Computed values

Compound & Symmetry & Case & Method & Half the trace of the surface stress tensor (tensile positive) [N/m] \\
\hline
CrAu₄ intermetallic & I4/m, #87 & (110) surface plane, Au termination above Au and Cr & r²SCAN & 1.4 \\
ScPd2Ga & Fm-3m & (110) surface, ending in ScPd2Ga over ScPd2Ga & r²SCAN & 2.3 \\
rubidium potassium nickel fluoride (Rb₂KNiF₆) & I4/mmm, #139 & (101) surface plane, a half-occupied layer of K termination above Rb & r²SCAN+U & 0.5 \\
barium palladium antimonide (BaPdSb) & P6̄m2, #187 & (0001) surface plane, a half-occupied layer of Ba termination above PdSb & r²SCAN+rVV10 & 0.0 \\
zirconium aluminum oxide (Zr₃Al₂O) & P4₁32, #213 & (100) surface plane, Zr termination above Al & r²SCAN & 1.5 \\
barium yttrium gallium telluride (Ba₂YGaTe₅) & Cmc2₁, #36 & (100) surface plane, Ba₂YGaTe₅ termination above Ba₂YGaTe₅ & r²SCAN+rVV10 & 0.1 \\
SrAg₂MnV₂O₈ (102̄) & C2/c, #15 & O termination above O, O and V & r²SCAN+U & 0.5 \\
V₃Au₂ intermetallic & I4/mmm, #139 & (001) surface plane, Au termination above V & r²SCAN & 1.7 \\